First-principles data

HSE06 on r2SCAN geometries predicts that a Ga atom (neighbours O at 1.82, 1.83 and 1.85 Å; H at 1.62 Å; nearest metal Zn at 3.16 Å; 1.62 Å from the defect) at an O vacancy holding one H (charge -1; as H on metal; the missing O was bonded to 2 In and 1 Ga; nearest metals Ga at 1.7 Å, In at 1.9 Å, Ga at 3.3 Å, Zn at 3.6 Å and In at 3.7 Å) in underdense amorphous InGaZnO₄ of density 4.75 g/cm³ (remark: such values missed their lab check; a learned potential made the glass; it may ionize in a larger cell; metals trap two of the electrons, and in HSE06 such forms are almost never as stable as charge +1) has a gallium-71 quadrupolar coupling C_Q of 8.3 MHz and an electric-field-gradient (EFG) asymmetry η of 0.15.